DFT results

| crystal | case | functional | remark | 150 °C rate constant for desorption as the intact molecule, as log10(k/s⁻¹) |
|---|---|---|---|---|
| SiOCH, modeled as methylated amorphous SiO2 with 2.8 Si-CH3 and 1.4 OH per nm² | tricarbonyl(1,3-cyclohexadiene)ruthenium adsorbed on a full inhibitor layer of butylphosphonic acid (bound by BuPO3H2 + OH* → PC4H10O3* + H2O; 0.7 per nm²), supercell area of 1.45 nm² | transition-state theory on rev-vdW-DF2//r²SCAN+rVV10 | not checked against measurements; one patch of a glass that a learned potential made; the slab may have a lower form; with estimated vibrations | 12.2 |